Calculated properties

At the PBEsol level, the (110) surface of NaAg2Cl3 in I4/mmm (11.0 Å film) shows an EA of 3.75 eV.
According to rev-vdW-DF2, monoclinic In2Ga2TeSe2S in Pm, no. 6 has a volume per atom of 28.2 A^3/atom.